Simulation summary

When a (100) slab of TiAl2SrO6 [C2/c] (7.8 Å film) is calculated with PBEsol, the surface energy γ is 0.54 J/m2.
When a (010) slab of Zn2SnMgO4 [Cm] (5.0 Å film) is calculated with SG4 (remark: doubtful: it includes the strain energy of another functional's geometry), the surface energy γ is 0.58 J/m2.
We ran HSE06 on the (100) surface of Au2Ag [Pnma] (5.8 Å film) (remark: doubtful: it includes the strain energy of another functional's geometry) and found that its surface energy γ is 1.00 J/m2.
When the (010) surface of Ba2Au2Sn [Immm] (9.6 Å film) is calculated with SevenNet-l3i5 (machine-learned potential), the surface energy γ is 0.27 J/m2.
We ran PBEsol on a (010) slab of PtSeTe [P21/m] (7.8 Å film) and found that its surface energy γ is 0.97 J/m2.
We ran HSE03 on a (11-20) slab of Ca2TeCl2 [P-3m1] (9.0 Å film) (remark: doubtful: it includes the strain energy of another functional's geometry) and found that its surface energy γ is 0.42 J/m2.
When a (100) slab of AlBN2 [P-4m2] (9.8 Å film) is calculated with HSE06, the surface energy γ is 1.96 J/m2.
We ran r2SCAN+SOC on a (110) slab of BiAlPt2Zr2 [I-42d] (4.5 Å film) (remark: doubtful: it includes the strain energy of another functional's geometry) and found that its surface energy γ is 1.61 J/m2.
When a (100) slab of AlScGe [C2/m] (12.3 Å film) is calculated with PET-OMAD-S (machine-learned potential), the surface energy γ is 1.08 J/m2.
When the (010) surface of Ba3Ge4 [Immm] (5.0 Å film) is calculated with HISS (remark: doubtful: it includes the strain energy of another functional's geometry), the surface energy γ is 0.74 J/m2.
We ran PET-OMat-S (machine-learned potential) on the (001) surface of Mn3CoSi [P213] (9.0 Å film) and found that its surface energy γ is 2.52 J/m2.
We ran r2SCAN on a (100) slab of Ni4Pt4Co [I4/mmm] (15.8 Å film) and found that its surface energy γ is 2.20 J/m2.
We ran HSE06 on a (010) slab of MnLiF4 [P21/c] (9.3 Å film) and found that its surface energy γ is 0.33 J/m2.
We ran EAM (force field) on a (101) slab of NiCo2 [I41/amd] (10.3 Å film) and found that its surface energy γ is 2.16 J/m2.
When a (11-20) slab of AgBa2Si [R3m] (6.8 Å film) is calculated with r2SCAN+SOC (remark: doubtful: it includes the strain energy of another functional's geometry), the surface energy γ is 0.55 J/m2.
We ran GAM on a (110) slab of Al2CuPtRu2 [P4/mmm] (8.5 Å film) (remark: doubtful: it includes the strain energy of another functional's geometry) and found that its surface energy γ is 2.10 J/m2.